Calculated properties

A freestanding [0001]-oriented nanowire, 0.44 nm in diameter, of Pd$_{2}$Al$_{3}$ in P$\bar{3}$m1 (5 atoms per repeat, as Al3Pd2, 300 K, current along the wire) was studied in DFT (r2SCAN) (remark: not checked against measurements; very sensitive to the Fermi level), where its G$_{ball}$ equals 1.15 G₀, its Sharvin conductance per unit cross section G$_{Sh}$/A equals 0.577 ×10¹⁵ S/m², its bulk-normalized ballistic conductance per area equals 1.33 and its bulk-normalized conductivity (CRTA, same τ as bulk) equals 0.970.
A free-standing 0.42 nm diameter [001] nanowire of ZrSi2 in Cmcm (3 atoms per repeat, as ZrSi2, 300 K, current along the wire) was studied in RPBE on rescaled r2SCAN geometries (remark: not checked against measurements; another spin state competes), where its G$_{ball}$ equals 1.45 G₀, its Sharvin conductance per unit cross section G$_{Sh}$/A equals 0.807 ×10¹⁵ S/m², its bulk-normalized ballistic conductance per area equals 2.12, its bulk-normalized conductivity (CRTA, same τ as bulk) equals 1.46 and its relative contribution of the majority spin channel to the total ballistic conductance equals 65 %.